Simulation summary

orthorhombic La2CoO4 [No. 64], Cmc2₁ starting structure / TPSS (remark: doubtful) / DOS within ~0.4 eV of E_F: 0.206 states/eV per atom / spin polarisation of the electronic states near the Fermi level: -45.69 %
PbCd4S4Se [I-4m2], -3% biaxial strain in the (100) plane / DFT-LDA / mean atomic volume: 26 Å³ per atom
Pb2ZnSTe2 [P3m1] / GGA-PBE / volumetric mass density: 5.887 g/cm3 / mean nearest-neighbour (NN) spacing: 2.800 Å / lattice parameter along the a axis: 4.156 Å / lattice parameter c: 14.47 Å / mean Pb-site bond distance (CN = 4): 3.191 Å
tetragonal PbGeSi14 [No. 111] / GFN1-xTB (tight binding) / mean atomic volume: 23 Å³ per atom